With SevenNet-l3i5 (machine-learned potential), we obtain for HgBH₅ (space group C2/c, #15) (remark: without LO-TO splitting) a highest phonon wavenumber at q = 0 (without LO–TO splitting) of 2154 cm-1.
With HSE06 hybrid DFT, we obtain for In₃GaAl₄SbAs₇ (space group Pm, #6) (under biaxial strain of +3.6% in the (100) plane) a cell length a of 7.071 Å, a unit cell dimension b of 4.310 Å, a c of 14.34 Å, a density of 4.539 g/cm^3, an average nearest-neighbour interatomic distance of 2.541 Å and a d_min(As–first shell) of 2.461 Å.
With DFT (PBEsol), we obtain for TiZr₃S₆Se₂ (space group R3̄m, #166) a R(589 nm) of 44.52 %, a 589 nm refractive index of 2.585, an imaginary refractive index (589 nm) of 2.405, a 193 nm refractive index of 1.671 and an imaginary refractive index (193 nm) of 1.741.
With PET-MAD-S 1.6 (machine-learned potential), we obtain for Ba2Au3Pb4As (space group P-4m2) an atomic volume of 29.5 Å³/atom.
Calculations on CmPt2 (space group Fd-3m) (at 3 GPa) with DFT (PBEsol) (remark: without LO-TO splitting) yield a highest phonon wavenumber at q = 0 (without LO–TO splitting) of 239 cm-1.
With SevenNet-l3i5 (machine-learned potential), we obtain for the Sr-Co-In compound SrCoIn (space group Pnma, #62) (at the lattice parameters of SrIrIn) a polycrystalline shear modulus in the Voigt-Reuss-Hill approximation of 9.79 GPa, a VRH-averaged elastic modulus E of 27.09 GPa, a Poisson's ratio from the Hill-averaged bulk and shear moduli of 0.383, a speed of sound (longitudinal, polycrystalline) of 2.955 km s⁻¹, a transverse wave speed cT in a polycrystalline solid of 1.286 km s⁻¹ and a Debye temperature from elastic constants of 149.0 K.
With SevenNet-l3i5 (machine-learned potential), we obtain for the Mg-Zr-Ni compound MgZrNi₄ (space group F4̄3m, #216) a speed of sound (longitudinal, polycrystalline) of 5.791 km s⁻¹, a transverse wave speed cT in a polycrystalline solid of 2.731 km s⁻¹ and a Debye temperature from elastic constants of 384.1 K.
With PBEsol+DMFT, we obtain for SrCaNb2O6 (space group Pmn21) (+1.5% uniaxial strain along [010]) a max. long-lived d moment (PM state) of 0.225 μB, an instantaneous d-shell moment (maximum over sites) of 1.498 μB and a QP mass enhancement of 1.277.
Calculations on YLuCl₂Br₄ (space group C2, #5) (under biaxial strain of +1.5% in the (001) plane) with r²SCANh yield a calculated Eg^dir of 5.450 eV.
Calculations on MnAs₂Se₂ (space group P3̄m1, #164) with DFT-LDA (remark: doubtful) yield a degree of spin polarisation around EF of -12.97 %.
Calculations on MgCd₂SnO₄ (magnesium cadmium tin oxide) (space group Imm2, #44) (at 5 gigapascals) with HSE06 hybrid DFT yield a density of states N(E) averaged over approximately EF ± 0.2 eV of 0.022 states/eV per atom.
With DFT (PBEsol), we obtain for Fe₂S₃N (space group Pm, #6) a total magnetic moment per atom of 0.13 Bohr magnetons per atom.